Calculated properties

Q: What does HSE06 give for rhombohedral SrHf(BO3)2 [#148] (remark: without LO-TO splitting)?
A: The highest zone-center phonon frequency is 1273 cm⁻¹.

Task: estimate the G0W0 with the Bethe-Salpeter equation (from r²SCAN) result for triclinic Mg5PtV12O36 [#2].
Answer: calculated optical gap by G0W0 and the Bethe-Salpeter equation 1.39 eV and calculated binding energy of the exciton that the optical gap counts 0.75 eV

Q: What does r2SCAN give for tetragonal KTaP2(101) [#122] (remark: perhaps lowered by a distortion)?
A: The surface energy is 0.39 J/m².

Task: estimate the the study of a defect in HSE06 (with r²SCAN's lattice and size correction) result for F_O in orthorhombic Dy3GaO6 [#36] (remark: 4f levels left out).
Answer: defect's acceptor level by HSE06, above the valence-band top 4.27 eV, defect's deepest level by HSE06, from the nearer band edge 1.12 eV and dopant donor level below the conduction-band bottom, by HSE06 1.12 eV

Q: What does r2SCAN give for rhombohedral Sr3GdB3N6 [#166]?
A: The bulk modulus is 97 GPa.

Task: estimate the r2SCAN result for tetragonal VW4 [#87].
Answer: bulk modulus 296 GPa

Q: What does HSE06 give for trigonal LaInSbN [#156]?
A: The net magnetic moment is 0.00 μB per atom.

Q: What does r²SCAN+U give for triclinic FeTi2VO6 [#1]?
A: The formation energy is -2.75 eV per atom.